## amorphous phase of In-Ga-Zn-O with 5:1:6 cation stoichiometry, In atom (bonded to 5 O; 2.68 Å from the defect) at interstitial H (charge +1; as a hydroxyl; nearest metals Zn at 2.5 Å, Zn at 2.6 Å, In at 2.7 Å, In at 3.0 Å and Zn at 3.3 Å)
r²SCAN results
remark: not checked against measurements; a learned potential made the glass; without the cell's charged background, about 0.2 eV higher per unit of positive charge; with the core hole its sign may differ
ΔE_B(In 1s, initial state) with respect to the pristine-film In average: -0.06 eV
ΔE_B(In 1s, initial state) with respect to the same site in the defect-free cell: -0.11 eV

## amorphous phase of In-Ga-Zn-O with 3:1:2 cation stoichiometry, In atom (bonded to 5 O; 3.52 Å from the defect) at interstitial H (charge +1; as a hydroxyl; nearest metals In at 2.6 Å, In at 2.6 Å, In at 2.7 Å, Ga at 2.8 Å and Ga at 2.9 Å)
r²SCAN results
remark: not checked against measurements; a learned potential made the glass; without the cell's charged background, about 0.2 eV higher per unit of positive charge; with the core hole its sign may differ
ΔE_B(In 1s, initial state) with respect to the pristine-film In average: 0.12 eV
ΔE_B(In 1s, initial state) with respect to the same site in the defect-free cell: 0.14 eV

## glassy InGaZnO4, In atom (bonded to 5 O; 3.27 Å from the defect) at interstitial H (charge -1; as a hydroxyl; nearest metals Ga at 2.3 Å, In at 2.8 Å, In at 2.9 Å, In at 3.2 Å and In at 3.3 Å)
r²SCAN results
remark: not checked against measurements; a learned potential made the glass; it may ionize in a larger cell; metals trap two of the electrons, and in HSE06 such forms are almost never as stable as charge +1; without the cell's charged background, about 0.2 eV higher per unit of positive charge; with the core hole its sign may differ
ΔE_B(In 1s, initial state) with respect to the pristine-film In average: -0.34 eV
ΔE_B(In 1s, initial state) with respect to the same site in the defect-free cell: -0.25 eV

## amorphous phase of In-Ga-Zn-O with 1:2:1 cation stoichiometry, In atom (bonded to 5 O; 2.62 Å from the defect) at an O vacancy holding two H (charge +2; as one H on metal and a hydroxyl; the missing O was bonded to 1 Ga and 3 Zn; nearest metals Zn at 1.8 Å, Zn at 1.9 Å, Zn at 2.1 Å, Ga at 2.4 Å and In at 3.4 Å)
r²SCAN results
remark: not checked against measurements; a learned potential made the glass; without the cell's charged background, about 0.2 eV higher per unit of positive charge; with the core hole its sign may differ
ΔE_B(In 1s, initial state) with respect to the pristine-film In average: 0.15 eV
ΔE_B(In 1s, initial state) with respect to the same site in the defect-free cell: 0.35 eV

## amorphous In-Ga-Zn oxide (In:Ga:Zn = 2:1:1), In atom (neighbours O at 2.03, 2.04 and 2.09 Å; H at 1.75 Å; nearest metal Zn at 3.21 Å; 1.75 Å from the defect) at interstitial H (charge -1; as H on metal; nearest metals In at 1.7 Å, In at 2.1 Å, Zn at 2.5 Å, In at 3.2 Å and In at 3.4 Å)
r²SCAN results
remark: not checked against measurements; a learned potential made the glass; usually not the lowest form at this charge; includes a lasting rearrangement of the glass; without the cell's charged background, about 0.2 eV higher per unit of positive charge; with the core hole its sign may differ
ΔE_B(In 1s, initial state) with respect to the pristine-film In average: 0.26 eV
ΔE_B(In 1s, initial state) with respect to the same site in the defect-free cell: 0.04 eV

## amorphous phase of In-Ga-Zn-O with 4:1:1 cation stoichiometry, In atom (bonded to 5 O; to 4 O without the defect; 3.97 Å from the defect) at an O vacancy (charge +2; the missing O was bonded to 2 In and 2 Ga; nearest metals Ga at 2.2 Å, In at 2.3 Å, In at 2.5 Å, Ga at 2.8 Å and Zn at 3.3 Å)
r²SCAN results
remark: not checked against measurements; a learned potential made the glass; includes a lasting rearrangement of the glass; without the cell's charged background, about 0.2 eV higher per unit of positive charge; with the core hole its sign may differ
ΔE_B(In 1s, initial state) with respect to the pristine-film In average: 0.38 eV
ΔE_B(In 1s, initial state) with respect to the same site in the defect-free cell: -0.31 eV

## amorphous phase of In-Ga-Zn-O with 2:1:3 cation stoichiometry, In atom (bonded to 4 O; to 5 O without the defect; 2.53 Å from the defect) at an O vacancy holding two H (charge +2; as one H on metal and a hydroxyl; the missing O was bonded to 1 In and 3 Zn; nearest metals Zn at 1.7 Å, Zn at 2.2 Å, Zn at 2.2 Å, In at 2.5 Å and Zn at 3.0 Å)
r²SCAN results
remark: not checked against measurements; a learned potential made the glass; without the cell's charged background, about 0.2 eV higher per unit of positive charge; with the core hole its sign may differ
ΔE_B(In 1s, initial state) with respect to the pristine-film In average: 0.31 eV
ΔE_B(In 1s, initial state) with respect to the same site in the defect-free cell: 0.41 eV

## amorphous In-Zn mixed oxide with a molar In-to-Zn ratio of 1:5, In atom (bonded to 5 O; 3.80 Å from the defect) at an O vacancy holding one H (charge +1; as H on metal; the missing O was bonded to 3 In; nearest metals In at 2.1 Å, In at 2.2 Å, In at 2.9 Å, In at 3.5 Å and Zn at 3.6 Å)
r²SCAN results
remark: not checked against measurements; a learned potential made the glass; without the cell's charged background, about 0.2 eV higher per unit of positive charge; with the core hole its sign may differ
ΔE_B(In 1s, initial state) with respect to the pristine-film In average: -0.24 eV
ΔE_B(In 1s, initial state) with respect to the same site in the defect-free cell: -0.03 eV